We ran PBEsol ΔSCF on r2SCAN+rVV10 geometries on an F atom (bonded to Si; one of 3 alike) of intact adsorbed SiF4 on fluorinated monoclinic HfO₂(-111) with a surface F density of 18.3 × 10¹⁴ cm⁻² (coverage 0.76 per nm²) (remark: not checked against measurements; the surface is metastable, as it has a lower form) and found that its ΔBE(F 1s) vs. F bonded to Si in SiF₄(g) is -0.50 eV.
When the band of the O-H stretch of OH bonded to Ru (one mode per cell) at the reacting site after the step O-Ru(C5H5)* + H2O + H2O → O-Ru(OH)* + CpH + H2O (earlier: RuCp2 binds at O-H and loses Cp as CpH) on low-cristobalite SiO₂(101) (single-silanol coverage: 4.9 nm⁻²) (1.6 nm² cell) is calculated with PBEsol (remark: not checked against measurements; the product may have lower forms), the infrared intensity per cell for polarization perpendicular to the surface is 8.3 km/mol.
We ran RPBE on rescaled r2SCAN geometries on a freestanding 1.3-nm-thick (110)-oriented thin film of Al₃Sc [Pm-3m] (9 atomic layers, both faces Al-terminated, with 4.2 H atoms/nm² adsorbed in an ordered layer on the top face) and found that its density of states at the Fermi energy per conductor atom is 0.436 states/(eV atom).
When the Cu_Al defect in α-Al₂O₃ [R-3c] (net spin 1 μB at charge -1 and 0 μB at charge -2) is calculated with DD-r2SCAN (remark: such values missed their lab check), the FWHM at 0 K of the luminescence from electron capture by a centre of charge -1 is 0.64 eV and the emission linewidth at 0 K for hole capture by the -2 charge state is 0.62 eV.